Ni5O4(AsO4)2 (C2/m), (001) surface plane / r²SCAN / surface energy: 1.1 J/m²
Mg2PdGa3 (Cm), (11-1) surface / r²SCAN / surface energy: 1.0 J/m²